Computed values

Within r2SCAN+rVV10, HfCl4 adsorbed on a full inhibitor layer of (dimethylamino)trimethylsilane (bound by SiMe3(NMe2) → SiC5H14N* + ½ H2; 1.9 per nm²), less one molecule per cell, on pristine Ru(0001) (1.57 nm² surface unit cell) is found to have a closest approach of the molecule's Cl to any surface Ru atom of 2.48 angstrom, a closest approach of the molecule's Hf to any surface Ru atom of 2.55 angstrom, a h(Hf) of the precursor above the uppermost heavy atom of the unperturbed layer of -2.3 angstrom and an adsorbate net charge from Bader analysis of -0.50 e.